DFT results

DFT-r2SCAN gives Gd2AsO5 in P4/n a density of 7.60 g/cm³, an energy above competing phases of 41 meV/atom and a cohesive energy of 6.04 eV/atom. DFT-r2SCAN predicts that AlErGeO5 in No. 55 has a density of 6.92 g/cm³ and an energy above competing phases of -12 meV/atom. r2SCAN+rVV10 predicts that silicon monotelluride in No. 166 has a density of 5.00 g/cm³, an energy above competing phases of 135 meV/atom, a cohesive energy of 3.61 eV/atom and a states at Fermi level of 0.07 per eV per atom. r2SCAN+rVV10 gives AlTl7Sb8 in No. 216 a density of 7.07 g/cm³, an energy above competing phases of 145 meV/atom, a cohesive energy of 2.57 eV/atom and a states at Fermi level of 0.04 per eV per atom. DFT-r2SCAN gives Ce3O2Se3 in No. 139 a density of 6.30 g/cm³, an energy above competing phases of 27 meV/atom, a cohesive energy of 5.96 eV/atom and a states at Fermi level of 1.41 per eV per atom. DFT-PBEsol gives Sn3Cd6Sr2 in No. 189 a density of 6.89 g/cm³, an energy above competing phases of 14 meV/atom and a states at Fermi level of 0.28 per eV per atom. DFT-r2SCAN gives Ni3NaH6 in No. 12 a density of 3.73 g/cm³, an energy above competing phases of -3 meV/atom, a cohesive energy of 3.03 eV/atom and a states at Fermi level of 0.21 per eV per atom. r2SCAN+rVV10 predicts that Y5Hf3N8 in R-3m has a density of 8.60 g/cm³, an energy above competing phases of 7 meV/atom, a cohesive energy of 7.06 eV/atom and a states at Fermi level of 0.20 per eV per atom. DFT-r2SCAN gives Li5SbO5 in C2/m a density of 3.68 g/cm³, an energy above competing phases of -17 meV/atom and a cohesive energy of 4.26 eV/atom. DFT-r2SCAN predicts that In2Mg3Ge3 in No. 62 has a density of 4.76 g/cm³, an energy above competing phases of 139 meV/atom, a cohesive energy of 2.75 eV/atom and a states at Fermi level of 0.21 per eV per atom. DFT-r2SCAN gives Sn8MnGe15O48 in No. 1 a density of 4.96 g/cm³, an energy above competing phases of 99 meV/atom and a cohesive energy of 4.85 eV/atom. DFT-r2SCAN predicts that NaYI4 in P2/c has a density of 4.15 g/cm³, an energy above competing phases of 32 meV/atom and a cohesive energy of 3.27 eV/atom. DFT-r2SCAN gives L10 platinum manganese a density of 14.11 g/cm³, an energy above competing phases of -173 meV/atom, a cohesive energy of 5.21 eV/atom and a states at Fermi level of 0.09 per eV per atom. r2SCAN+rVV10 gives Mg2Ba in No. 194 a density of 3.08 g/cm³, an energy above competing phases of -29 meV/atom, a cohesive energy of 2.05 eV/atom and a states at Fermi level of 0.78 per eV per atom. DFT-r2SCAN predicts that PtBaSi3 in No. 107 has a density of 7.02 g/cm³, an energy above competing phases of 14 meV/atom, a cohesive energy of 4.99 eV/atom and a states at Fermi level of 0.33 per eV per atom. revTPSS predicts that Au5Ba in No. 191 has a density of 14.45 g/cm³ and a states at Fermi level of 0.45 per eV per atom. DFT-r2SCAN gives Th5GeSe4 in No. 87 a density of 9.63 g/cm³, an energy above competing phases of -2 meV/atom, a cohesive energy of 5.97 eV/atom and a states at Fermi level of 0.69 per eV per atom. r2SCAN+rVV10 gives SnPd2Li4 in No. 1 a density of 5.53 g/cm³, an energy above competing phases of 33 meV/atom, a cohesive energy of 3.13 eV/atom and a states at Fermi level of 0.23 per eV per atom. r2SCAN+rVV10 gives Bi2SeS2 in No. 166 a density of 6.86 g/cm³, an energy above competing phases of 42 meV/atom and a cohesive energy of 3.20 eV/atom. r2SCAN+rVV10 gives ScSbTe3 in No. 11 a density of 5.72 g/cm³, an energy above competing phases of 12 meV/atom and a cohesive energy of 3.68 eV/atom. DFT-r2SCAN gives TiLu4N5 in No. 71 a density of 10.94 g/cm³, an energy above competing phases of 69 meV/atom, a cohesive energy of 6.57 eV/atom and a states at Fermi level of 0.20 per eV per atom. r2SCAN+rVV10 predicts that Cr3Zn3O8 in No. 166 has a density of 5.56 g/cm³, an energy above competing phases of 17 meV/atom, a cohesive energy of 4.90 eV/atom and a states at Fermi level of 0.25 per eV per atom. DFT-r2SCAN predicts that Ta4W in I4/m has a density of 17.15 g/cm³, an energy above competing phases of 1 meV/atom, a cohesive energy of 8.01 eV/atom and a states at Fermi level of 1.01 per eV per atom. DFT-r2SCAN gives uranium disilicide in No. 141 a density of 8.71 g/cm³, an energy above competing phases of 11 meV/atom, a cohesive energy of 5.35 eV/atom and a states at Fermi level of 0.68 per eV per atom. Experimentally, it has a density of 8.98 g/cm³ (α (θ), tetragonal).